Simulation summary

Compound & System & Method & CBM depth below vacuum [eV] \\
\hline
Sn$_2$ZrPtS$_4$Se$_4$ & V$_{\mathrm{Sn}}^{0}$ defect in a sheet, calculated in a cell of 36 atoms & hybrid DFT (HSE06) & 5.14 \\